Computed values

r2SCAN run on added boron atom in amorphous Ti₃₅Al₁₅N₅₀, in one cell, at the highest saddle of the easiest endless path, with nearby atoms N 1.43, N 1.44, Ti 2.23, Ti 2.33, Ti 2.53 Å away (remark: a learned potential made the glass) finished: imaginary vibrational frequency of B in the fixed host, lowest of three modes = 148 cm^-1, intermediate of the three vibrational eigenfrequencies of the B atom in a static host = 587 cm^-1, highest of the three B vibrational frequencies with host atoms fixed = 1014 cm^-1